{"formula": "LiCuS4", "sg": "P2_1/c, no. 14", "xc": "r²SCAN", "density [g/cm³]": 3.26, "energy above competing phases [meV/atom]": 71, "cohesive energy [eV/atom]": 3.29, "states at Fermi level [per eV per atom]": 0.63}